DFT results

At the HSE06, as a correction to r2SCAN+rVV10 level, the (110) face of HgCd2Se2S in #36 shows an ionisation energy by HSE06 of 6.12 eV and an electron affinity by HSE06 at the most stable face of 4.93 eV. At the HSE06, as a correction to r2SCAN level, the (221) surface of Cu2CdGeTe3Se in Cm shows an ionisation energy by HSE06 of 5.32 eV and an electron affinity by HSE06 of 4.59 eV. According to HSE06, as a correction to r2SCAN+rVV10, the (0001) surface of ilmenite-type ZnSnO3 in R-3 has an ionisation energy by HSE06 of 7.85 eV and an electron affinity by HSE06 at the most stable face of 4.45 eV. At the HSE06, as a correction to r2SCAN+rVV10 level, the (021) face of Sc3BO6 in #36 shows an ionisation energy by HSE06 of 7.22 eV and an electron affinity by HSE06 at the most stable face of 1.56 eV. According to HSE06, as a correction to r2SCAN+rVV10, the (110) surface of BeGeAs2 in I-42d has an ionisation energy by HSE06 of 5.35 eV and an electron affinity by HSE06 at the most stable face of 4.07 eV. According to HSE06, with the vacuum from r2SCAN+rVV10, the (0001) face of RbHg(NO3)Cl2 in #194 has an ionisation energy by HSE06 of 7.37 eV and an electron affinity by HSE06 at the most stable face of 2.31 eV. According to HSE06, as a correction to r2SCAN, the (110) face of KAlTe2 in #140 has an ionisation energy by HSE06 of 3.75 eV and an electron affinity by HSE06 of 1.24 eV. According to HSE06, as a correction to r2SCAN, the (01-12) face of ZnHfO3 in #167 has an ionisation energy by HSE06 of 7.07 eV and an electron affinity by HSE06 of 1.82 eV.